Computed values

According to DFT-PBEsol, a Cd-for-In substitution in L12 Pt<sub>3</sub>In (1 in 8) has a density of states N(E) averaged over approximately E<sub>F</sub> ± 0.4 eV of 0.687 states/eV per atom.
According to SCAN, a C-for-N substitution in tantalum niobium nitride TaNbN (space group P3m1) (1 in 9) has a density of states N(E) averaged over approximately E<sub>F</sub> ± 0.4 eV of 0.404 states/eV per atom.
According to PW91, Mo substituting for Ta in Ta (space group Im-3m) (12.5% Mo) has a density of states N(E) averaged over approximately E<sub>F</sub> ± 0.4 eV of 1.220 states/eV per atom.
At the DFT-PBEsol level, GaAlPSb (space group R3m) (under -2.25% of biaxial strain in the (0001) plane (on the ordered crystal's own axes)) shows a density of states N(E) averaged over approximately E<sub>F</sub> ± 0.4 eV of 0.071 states/eV per atom.
At the DFT-PBE level, a neutral vacancy on the Se sublattice (5-fold site) in niobium selenide Nb<sub>2</sub>Se<sub>3</sub> (space group P-1) (30-atom cell) shows a density of states N(E) averaged over approximately E<sub>F</sub> ± 0.4 eV of 0.496 states/eV per atom.
According to DFT (r2SCAN), CuGaTe2 (space group R3m) has a density of states N(E) averaged over approximately E<sub>F</sub> ± 0.4 eV of 0.177 states/eV per atom.
At the PW91 level, A15 Nb3Sn (space group Pm-3n) (remark: doubtful) shows a density of states N(E) averaged over approximately E<sub>F</sub> ± 0.4 eV of 1.116 states/eV per atom.
According to DFT (r2SCAN), a neutral P-on-C antisite in Nb2CP (space group P63/mmc) (32-atom cell) has a density of states N(E) averaged over approximately E<sub>F</sub> ± 0.4 eV of 0.349 states/eV per atom.
At the DFT-PBEsol level, a Mo-for-Ta substitution (site 2 of 4) in Ta<sub>2</sub>Nb<sub>2</sub>AsP<sub>3</sub> (space group Cm) (25% Mo) shows a density of states N(E) averaged over approximately E<sub>F</sub> ± 0.4 eV of 0.283 states/eV per atom.
At the DFT-PBEsol level, the copper zirconium antimonide CuZr<sub>2</sub>Sb<sub>3</sub> (space group P-4m2) shows a density of states N(E) averaged over approximately E<sub>F</sub> ± 0.4 eV of 0.570 states/eV per atom.
According to DFT-PBEsol, a F-for-O substitution (next to 3 Ru) in tungsten ruthenium oxide WRu<sub>3</sub>O<sub>8</sub> (space group R-3) (6.25% F) has a density of states N(E) averaged over approximately E<sub>F</sub> ± 0.4 eV of 0.584 states/eV per atom.
According to DFT-PBE, MnZnTe2 (space group Pnnm) has a density of states N(E) averaged over approximately E<sub>F</sub> ± 0.4 eV of 0.613 states/eV per atom, an electron spin polarization in an energy window around E<sub>F</sub> of -30.02 % and a largest local magnetic moment (spin contribution) of 3.383 μB.
According to DFT (LDA), a neutral Cu vacancy (3-fold site) in covellite CuS (space group P63/mmc) (36-atom cell) has a density of states N(E) averaged over approximately E<sub>F</sub> ± 0.4 eV of 0.386 states/eV per atom.
At the DFT-PBE level, a Zr-for-Hf substitution in rocksalt HfC (space group Fm-3m) (1 in 16) (remark: doubtful) shows a density of states N(E) averaged over approximately E<sub>F</sub> ± 0.4 eV of 0.138 states/eV per atom.
At the DFT (r2SCAN) level, a neutral vacancy on the Ru sublattice in Ru-Rh-Al compound Ru<sub>3</sub>RhAl<sub>4</sub> (space group Im-3m) (32-atom cell) shows a density of states N(E) averaged over approximately E<sub>F</sub> ± 0.4 eV of 0.550 states/eV per atom.
According to DFT-PBEsol, a Ta-for-Sr substitution in strontium gallium hydride SrGa<sub>2</sub>H<sub>2</sub> (space group P-3m1) (1 in 8) has a density of states N(E) averaged over approximately E<sub>F</sub> ± 0.4 eV of 0.171 states/eV per atom.